formula, space group, system, functional, remark, result
isolated neutral Au–Hg atom pair, -, "lowest electronic state found, spin-unrestricted", scalar-relativistic MP2, unlike r2SCAN's, twice the total spin projection (2S_z) at 0.45 Å 3
an isolated pair of neutral Mg and Y atoms, -, lowest electronic state found, scalar-relativistic r2SCAN, -, energy difference ΔE between the second-lowest and lowest electronic configurations found at a separation of 1.5 Å 0.16 eV; energy difference ΔE between the second-lowest and lowest electronic configurations found at a separation of 1.6 Å 0.03 eV; energy difference ΔE between the second-lowest and lowest electronic configurations found at a separation of 1.8 Å 0.03 eV; energy difference ΔE between the second-lowest and lowest electronic configurations found at a separation of 2 Å 0.35 eV; energy difference ΔE between the second-lowest and lowest electronic configurations found at a separation of 2.2 Å 0.63 eV; energy difference ΔE between the second-lowest and lowest electronic configurations found at a separation of 2.4 Å 0.54 eV
gaseous GaF2(NH2), -, name: amidodifluorogallium, ωB97X-D3(BJ), -, vibrational zero-point energy 0.801 eV; ω_min (harmonic) 105 cm^-1; highest harmonic frequency ω_max 3747 cm^-1
amorphous HfO2 with 6.7 OH per 100 Å² of surface, -, "reaction [C2H5S]* + HfCp(NMe2)3 → NMe2* + [C2H5S]Hf(C5H5)(NMe2)2 (HfCp(NMe2)3 = (cyclopentadienyl)tris(dimethylamido)hafnium) at a full inhibitor layer of ethanethiol (bound by EtSH + OH* → C2H5S* + H2O; 3.3 per nm²), less one molecule per cell,, 1.19 nm² cell, gas at 10 Pa", transition-state theory on r2SCAN+rVV10, "not checked against measurements; a lower path may exist; from a constrained structure, not a true saddle; one patch of a glass that a learned potential made; the products lie above the transition state; with estimated vibrations", "Arrhenius activation energy of the surface reaction starting from the adsorbed state at 250 °C 0.99 eV; lg(A/s⁻¹) for the forward reaction of the adsorbed reactant, T = 250 °C 8.1; log10 of the forward rate constant from the adsorbed state (s⁻¹) at 250 °C -1.5; log10 of the back-reaction rate constant in s⁻¹ at 250 °C 5.8; log10 of the reaction probability at 250 °C -10.0"
single C atom on a freestanding 1H-WS2 monolayer with one S vacancy in the top surface, -, -, rev-vdW-DF2 on r2SCAN+rVV10 geometries, barely checked against measurements, "adsorption energy at the most favorable site (isolated-atom reference, positive if exothermic) 7.14 eV"
pristine Ru(0001), -, "reaction [C6H13S]* + HfCl4 → Cl* + [C6H13S]HfCl3 at a full inhibitor layer of hexanethiol (bound by HexSH → C6H13S* + ½ H2; 5.7 per nm²), 1.57 nm² cell, gas at 10 Pa", transition-state theory on optB88-vdW//r2SCAN+rVV10, "not checked against measurements; from a constrained structure, not a true saddle; the top may be a constrained point on the way into the layer; with estimated vibrations", Arrhenius activation energy of the surface reaction starting from the adsorbed state at 250 °C 2.92 eV; log10 of the forward rate constant from the adsorbed state (s⁻¹) at 250 °C -16.1; log10 of the reaction probability at 250 °C -29.9
m-ZrO2, -, "substitutional Re impurity at the Zr site (Re_Zr), net spin 1 μB at charge -2 and 0 μB at charge -3", HISS, one charge is never the lowest (negative U); the spin is unsure; one vibration describes it poorly; such values missed their lab check, "SHR in charge state -2, from the geometry of charge state -3 48; ħΩ (charge -2, -2/-3 configuration coordinate) 21 meV; SHR in charge state -3, from the geometry of charge state -2 36; ħΩ (charge -3, -2/-3 configuration coordinate) 25 meV"
Ga1 In1 O4 Zn1, P2/m, "Ga vacancy (V_Ga), Ga and Zn ordered in rows, charge -2, spin 1/2, about Cs symmetry, nucleus: Ga with 5 O at 1.81 to 2.15 Å, 2.15 Å from the atom with the most spin", DD-PBE0 on HSE06 geometries, "this charge is never the stable one; a lower, rearranged state exists; the state is in doubt; the isotropic part lacks core polarization", isotropic hyperfine parameter a(⁶⁹Ga) -53.3 MHz; ⁶⁹Ga anisotropic hyperfine parameter b (A∥ = a + 2b) -0.85 MHz
single Au atom adsorbed on free-standing puckered GeSe monolayer, -, -, r2SCAN+rVV10, not checked against measurements, binding energy of the free neutral atom to the sheet (positive if bound) 2.03 eV
amorphous SiO2 with 4.1 OH per nm², -, "reaction O-H* + SiH2Me2 → O-SiHMe2* + H2 (first ligand exchange), 1.45 nm² cell", transition-state theory on HSE06-D3(BJ)//r2SCAN+rVV10 with a ωB97M-V cluster correction, r2SCAN+rVV10 missed its lab check on barriers; one patch of a glass that a learned potential made, log10 of the first-order rate constant in s⁻¹ for barrier crossing from the adsorbed state at 300 °C -2.7; log10 of the first-order rate constant in s⁻¹ for barrier crossing from the adsorbed state at 400 °C -0.5
non-crystalline In–Ga–Zn oxide with [In]:[Ga]:[Zn] = 4:2:3, -, "O atom (bonded to 2 In, 1 Ga and 1 Zn; 3.22 Å from the defect) at interstitial H (charge -1; as H on metal; nearest metals In at 1.8 Å, Zn at 2.3 Å, In at 2.8 Å, Zn at 3.0 Å and Zn at 3.1 Å)", HSE06 on r2SCAN geometries, such values missed their lab check; a learned potential made the glass; usually not the lowest form at this charge, ¹⁷O quadrupolar coupling constant C_Q 1.82 MHz
gas-phase dissociative electron attachment e⁻ + Mo(NtBu)2H2 → Mo(NtBu)H2 + NtBu⁻, -, -, PBE0-D3(BJ)//ωB97X-D3(BJ), not checked against measurements; the double hybrid and the other functionals disagree, "Eth (thermochemical, 0 K) 4.71 eV"
isolated neutral Ge–W atom pair, -, "lowest electronic state found, relative to the separate atoms", scalar-relativistic CCSD(T), "not checked against measurements; lacks spin-orbit coupling, which matters here", V(r = 1 Å) 177.6 eV; V(r = 1.1 Å) 112.3 eV; V(r = 1.2 Å) 71.58 eV; V(r = 1.4 Å) 28.53 eV; V(r = 1.5 Å) 17.31 eV; V(r = 1.6 Å) 9.962 eV
α-AlF3(01-12) at its fivefold site, -, "reaction Al(HCOO)* + F* + HCOOH(g) → Al(HCOO)2* + HF(g) at a top Al atom (originally bonded to 5 F), 1.92 nm² cell", rev-vdW-DF2//r2SCAN+rVV10, not checked against measurements; a state may be metastable, energy of reaction for ligand uptake 0.20 eV
wurtzite GaN, P6_3mc, "N-on-Ga antisite (N_Ga), charge +2, Cs symmetry, local vibrational mode: the 4th highest of 7, mostly of atoms other than the defect's N, in a phonon gap", DFT-r2SCAN, "its lab check passed, but had no case like this", harmonic wavenumber shift Δν for ¹⁵N-for-¹⁴N substitution at the defect's nitrogen atom -0.4 cm^-1
gas-phase reaction C6H5NH2 + Si(O)(OSiH3)2 → Si(OH)(OSiH3)2(NHC6H5), -, "second reactant: a molecular model of a silanone, which is an Si=O; surface modeled: silica", transition-state theory with Eckart tunneling on r2SCAN-D4//ωB97X-D3(BJ), "not checked against measurements; in ωB97M-V at 300 °C it's limited by collisions, so only an upper bound; overstated, as the saddle lies below the reactants", log₁₀ of the second-order rate constant (cm³ molecule⁻¹ s⁻¹) in the infinite-pressure limit at 100 °C -9.5; log₁₀ of the second-order rate constant (cm³ molecule⁻¹ s⁻¹) in the infinite-pressure limit at 200 °C -9.5; log₁₀ of the second-order rate constant (cm³ molecule⁻¹ s⁻¹) in the infinite-pressure limit at 300 °C -9.5; log₁₀ of the second-order rate constant (cm³ molecule⁻¹ s⁻¹) in the infinite-pressure limit at 400 °C -9.6